Computed values

Bi2FeLa6 in Fm-3m | r²SCAN+rVV10 | spectral reflectance R(λ) at 450 nm 45 % | spectral reflectance R(λ) at 550 nm 54 % | spectral reflectance R(λ) at 633 nm 47 % | spectral reflectance R(λ) at 650 nm 46 %
In2Ce in Imma | r²SCAN | plasma frequency ωp 2.65 eV | root mean square (RMS) electron velocity on the Fermi surface 4.10 ×10⁵ m/s | λ × ρ0 30.4 ×10⁻¹⁶ Ω m² | minimum unscreened plasma frequency 2.49 eV | largest principal plasma frequency 2.94 eV | product of resistivity and electron mean free path along the most favourable axis 28.9 ×10⁻¹⁶ Ω m²
Sc3Zn3O in Fd-3m | r²SCAN | bulk modulus B 111 GPa
MnLi2P2O7 in P2_1/c | r²SCAN+U | bulk modulus B 76 GPa
Ta2FeCo in Amm2 | r²SCAN | on-site magnetic moment m_Fe -0.59 Bohr magnetons | on-site magnetic moment m_Co 0.67 Bohr magnetons
Hf7Sb2As2 in Imm2 | r²SCAN | Bader volume averaged over Hf sites 17.9 Å³ | Bader volume averaged over Sb sites 28.9 Å³ | Bader volume averaged over As sites 23.4 Å³
VFrTeO6 in Imma | r²SCAN | a-axis hole effective mass 1.1 m_0 | c-axis hole effective mass 5.0 m_0 | mh* along b 7.4 m_0
NaOsO4 in I41/a | r²SCAN | shortest Os–O bond length 1.74 Å | shortest Na–O bond length 2.44 Å
AlIn2Sr3 in Pnma | r²SCAN | formation energy from the elements -0.43 eV per atom
KRb6O4 in P6_3mc | r²SCAN+rVV10 | O 2p PDOS at EF (states/eV/O atom) 2.26
AlZn2PdSc4 in R-3m | r²SCAN | plasma frequency ωp 3.62 eV | root mean square (RMS) electron velocity on the Fermi surface 4.18 ×10⁵ m/s | λ × ρ0 16.8 ×10⁻¹⁶ Ω m² | minimum unscreened plasma frequency 3.59 eV | largest principal plasma frequency 3.64 eV | product of resistivity and electron mean free path along the most favourable axis 16.7 ×10⁻¹⁶ Ω m²
Cs2CdI3Cl in Immm | r²SCAN shifted to the HSE06 gap + SOC | direct-transition absorption onset at α = 1 × 10⁴ cm⁻¹ 2.88 eV | theoretical onset energy in excess of the band gap Eg 0.24 eV | direct-transition absorption onset at α = 10 × 10⁴ cm⁻¹ 4.01 eV | absorption coefficient at 589 nm from direct transitions 0.00 per μm | ideal PCE at 0.5 μm absorber thickness (direct transitions only) 5.5 %
Sn2Pd3Y in P6_3/mmc | r²SCAN | N(EF) with SOC 0.52 per eV per atom
WGdBaKO6 in F-43m | r²SCAN | EFG Vzz (K) 0.00 ×10²¹ V/m² | EFG Vzz (Ba) 0.00 ×10²¹ V/m² | EFG Vzz (Gd) 0.00 ×10²¹ V/m² | EFG Vzz (W) 0.00 ×10²¹ V/m² | EFG Vzz (O) -1.31 ×10²¹ V/m² | EFG asymmetry parameter η at the O site 0.28
La2NiSnO6 in P21/c | r²SCAN+U | mean Ni spin magnetic moment including the spin polarization it induces 2 Bohr magnetons
AgLi2Br3 in Imm2 | r²SCAN+rVV10 | density-of-states mass of conduction electrons 0.39 m_0 | effective conduction band density of states (300 K) 6.2e+18 cm^-3 | gap to the next-higher conduction band 2.81 eV | effective mass of a hole (m*h) 2.3 m_0 | hole DOS effective mass 6.0 m_0 | VB effective density of states at 300 K 3.7e+20 cm^-3
Cr2VSi in Ama2 | r²SCAN | N(EF) 0.56 per eV per atom
Ag3GeTe4 in I-42m | r²SCAN+rVV10 | resistivity–mean free path product along the worst axis 31.8 ×10⁻¹⁶ Ω m²
Zn20Ru2Y in Fd-3m | r²SCAN | Bader volume averaged over Y sites 15.4 Å³ | Bader volume averaged over Ru sites 17.1 Å³ | Bader volume averaged over Zn sites 14.9 Å³
VCaSi4O11 in Pna2_1 | r²SCAN+U | maximum spin moment within an atomic sphere 0.71 Bohr magnetons | average spin splitting within 1 eV below the valence band maximum 0.001 eV | mean spin splitting ⟨ΔEs⟩ of the empty bands (lowest 1 eV) 0.002 eV | altermagnetic stabilisation energy, min E_other − min EAM 0.0 meV per magnetic atom
VCuO3 in Cm | r²SCAN | mean atoms-in-molecules (AIM) charge on Cu 0.96 e | mean atoms-in-molecules (AIM) charge on V 2.18 e | mean atoms-in-molecules (AIM) charge on O -1.05 e
Zn5Pd2Rh in I4/mmm | r²SCAN | rigidity modulus 57.6 GPa | Young's modulus E 153 GPa | Poisson's ratio (μ) 0.33 | theoretical density 9.68 g/cm^3 | bulk modulus (K) 152 GPa | universal anisotropy factor AU 1.0
Pt2NiTi3 in Cmmm | r²SCAN | magnitude of the Ti spin magnetic moment with spin-orbit coupling 0.55 Bohr magnetons
Al9Mn3Sr in C2/m | r²SCAN | volume 16.6 Å³ per atom